DFT results

| Compound | Symmetry | Functional | Mean Bader charge on cesium atoms [e] | Mean Bader charge on nickel atoms [e] | Mean Bader charge on plutonium atoms [e] | Mean Bader charge on sulfur atoms [e] |
|---|---|---|---|---|---|---|
| Cs1 Ni1 Pu1 S3 | Cmcm | r2SCAN+rVV10 | 0.81 | 0.54 | 1.85 | -1.07 |